Calculated properties

dissociative electron attachment to gas-phase WSCl3 yielding WCl3⁻ + S was studied in ωB97M-V//ωB97X-D3(BJ) (remark: not checked against measurements), where its minimum energy thermochemically required for the reaction at 0 K equals 2.91 eV.